TaPt<sub>2</sub>Ni (space group Pmmn), (100) face, 11.0 Å film | HSEsol+SOC (remark: doubtful: it includes the strain energy of another functional's geometry) | specific surface energy 2.45 J m-2
LaSe<sub>2</sub> (space group P2<sub>1</sub>/c) | DFT-LDA (remark: doubtful: it includes the strain energy of another functional's geometry) | E<sub>f</sub> -1.77 eV atom⁻¹
SrMg<sub>2</sub>P<sub>2</sub>O<sub>8</sub> (space group P-3), (10-11) face, 11.8 Å film | HSE12s | computed band gap 6.29 eV
BiN<sub>9</sub> (space group P-1), neutral vacancy on the N sublattice (site 9 of 9), 40-atom cell | r2SCAN+D3(BJ) | mean outward relaxation of the nearest neighbours around the defect -0.724 angstrom | largest displacement of a host atom 0.876 angstrom